| Formula | Space group | System | Method | Remark | Result | experiment |
|---|---|---|---|---|---|---|
| KLaFeTaO₆ | P4mm, #99 | - | MACE-MPA-0 (machine-learned potential) | not the ground state | lowest optical-branch frequency at the BZ center (negative for an imaginary mode) 28.19 cm-1 | - |
| vacancy-ordered double perovskite Rb₂SnBr₆ | Fm-3m, #225 | - | r²SCAN | - | cell volume per atom 34.5 Å^3/atom | - |
| RbLiClBr | R3m, #160 | - | SevenNet-l3i5+D3(BJ) (machine-learned potential) | - | ΔHf -1.87 eV per atom | - |
| PrMn₅Ga₇ | Cm, #8 | - | GGA-PBE | - | a 12.47 Å; lattice constant b 5.197 Å; lattice parameter c 8.796 Å; β (conventional cell) 134.8 ° | - |
| ZnIn₂S₄ | - | 2D sheet | MS2 | doubtful | work function 6.66 eV | - |
| MnSe | R-3m | +2% biaxial strain in the (0001) plane | r²SCAN | doubtful: it includes the strain energy of another functional's geometry | E(ε) − E(0) 4.334 meV atom⁻¹ | - |
| HgZnSSe | R3m, #160 | under an applied pressure of 2 GPa | SevenNet-l3i5+D3(BJ) (machine-learned potential) | without LO-TO splitting | highest-frequency Γ mode without LO–TO splitting 288 cm-1 | - |
| AlSb | F-43m | - | r2SCAN+SOC | - | me* 0.31 mₑ | electron mass 0.29 m_e (zincblende, conductivity) |
| CuAu-I ordered InGaAs₂ | - | - | PET-MAD-S 1.6 (machine-learned potential) | without LO-TO splitting | highest-frequency Γ mode without LO–TO splitting 239 cm-1 | - |
| Ta₄Cr₂B | Fd-3m, #227 | - | GGA-PBE | - | largest local magnetic moment (spin contribution) 0.010 μ_B | - |
| TaSSe | C2, #5 | - | PBE+D3(BJ) | - | DOS within ~0.4 eV of EF 0.448 states/eV per atom; configurational energy (R3m ordering taken as zero) -2.294 meV atom⁻¹ | - |
| cubic HfO₂ | - | - | HSE | - | theoretical energy gap 5.33 eV | HfO2 (phase not stated): band gap 5.68 eV |
| Rb₄SrSe₂F₂ | P4/mmm, #123 | - | PET-MAD-S 1.6+D3(BJ) (machine-learned potential) | - | cell volume per atom 42.7 Å^3/atom | - |
| ZnSnPBi | Pmm2, #25 | - | r²SCAN | - | ΔHf -0.01 eV per atom | - |
| CuSiSb₂ | P4/mmm, #123 | under an applied pressure of 4 GPa | PW91+SOC | - | DOS within ~0.2 eV of EF 0.506 states/eV per atom | - |
| Cd₃BiPAs₂ | P-6m2, #187 | - | revTPSS | - | theoretical energy gap 0.00 eV | - |
| K₂AgInF₆ | Fm-3m, #225 | - | GGA-PBEsol | - | lowest optical-branch frequency at the BZ center (negative for an imaginary mode) -97.77 cm-1 | - |
| NdIr₃B₂ | P6/mmm, #191 | - | GGA-PBEsol | - | density 15.45 g/cm³; mean nearest-neighbor separation 2.302 Å; a 5.627 Å; lattice parameter c 2.909 Å; ⟨dNN⟩ (Nd site, 20-fold coordination) 3.166 Å | - |
| NiHfF₆ | Fm-3m, #225 | - | GGA-PBE | - | largest local magnetic moment (spin contribution) 1.709 μ_B | - |
| Ca₂Fe₆P₅ | I4/mmm, #139 | - | GGA-PBE | - | largest local magnetic moment (spin contribution) 0.450 μ_B | - |
| rock-salt NaF | Fm-3m | at 3 GPa | GW (G0W0 from PBE) | - | theoretical energy gap 11.27 eV | NaF (Fm-3m) at ambient pressure: band gap 11.5 eV (approximate) |
| Zr₂Ga₃Al₃ | I-4m2, #119 | - | PET-OMAD-S (machine-learned potential) | - | lowest optical-branch frequency at the BZ center (negative for an imaginary mode) 103.8 cm-1 | - |
| TaNb₄C₅ | R-3m, #166 | under an applied pressure of 12 GPa | GGA-PBE | - | a 3.131 Å; lattice parameter c 38.34 Å; density 9.373 g/cm³; mean nearest-neighbor separation 2.211 Å; ⟨dNN⟩ (C site, 6-fold coordination) 2.214 Å | - |
| W₄Hf₃Si₅ | Cm, #8 | biaxial ε∥ = +1.5%, (001) plane | GGA-PBE | - | DOS within ~0.4 eV of EF 0.515 states/eV per atom; E(ε) − E(0) 6.117 meV atom⁻¹; average in-plane stress (tensile positive) 3.756 GPa | - |